Compound, Space group, Case, Functional, Remark, Work function [eV]
NbPt4Pd2, C2/m, "(100) surface, 8.7 Å film", r²SCAN, -, 4.82
Al4Cu, R-3m, "(10-11) surface, 7.3-Å-thick slab", r²SCAN, -, 4.29
Pd3La3Ge, -, "(010)-oriented film, approximately 9 Å thick, indexed in the unit cell of the ordered structure", HSE, -, 3.28
RuU2C2, I4/mmm, "(001) surface, 6.2-Å-thick slab", r²SCAN, -, 3.36
Sc3HfSn2C2, P3m1, "(11-20) surface, 5.0 Å film", r²SCAN, -, 3.24
Pd4Pt4Fe, I4/mmm, "(100) surface, 8.2-Å-thick slab", MS1, -, 4.90
Au2Pd, R-3m, "(11-20) surface, 5.7-Å-thick slab", DFT-LDA, doubtful, 5.29
Pt6Ni5P, Immm, "(001) surface, 11.5 Å film", HSE, "doubtful: the run may have ended in a false, metastable or unconverged electronic or spin state", 4.91
Al2GaCa, -, "(001)-oriented film, approximately 11 Å thick, indexed in the unit cell of the ordered structure", r²SCAN, -, 3.79
Zn2Ag6Au, C2/m, "(110) surface, 11.4-Å-thick slab", vdW-DF2, -, 4.63
GaInPd2Ca, -, "(100)-oriented film, approximately 9 Å thick, indexed in the unit cell of the ordered structure", HSE, -, 3.79
Pd2AuBi, Fm-3m, "(110) surface, 9.3 Å film", SCAN+rVV10, -, 4.78